Computed values

crystal & symmetry & functional & average Lu-site bond length (3 nearest neighbors) [Å] \\
\hline
LuIn2Te2S2 & Cm, #8 & r²SCAN & 2.672 \\